Computed values

DFT (PBEsol) run on monoclinic HfS4Sn in Pc finished: average electron effective mass = 0.49 mₑ